Computed values

Q: What does r²SCAN+rVV10 give for the band of the Si-O stretch of OH bonded to Si (mixed with the bend of OH bonded to Si; motion of the slab's own bonds; 7 modes per cell) at the reacting site before the step O-SiMe3* + Al2Me6 → O-Al2Me5* + SiMe4 (earlier: SiMe3(NMe2) binds at O-H and loses NMe2 as HNMe2) on hydroxylated (101) face of α-cristobalite SiO$_{2}$ with 4.9 OH nm⁻² present as single silanols (cell area 1.6 nm²)?
A: The avg. bond length (stretching bonds) is 1.631 angstrom, the Cartesian force constant of the bonded pair projected onto the bond axis is 26.2 eV/Å² and the contribution of the assigned motion to the band is 58 %.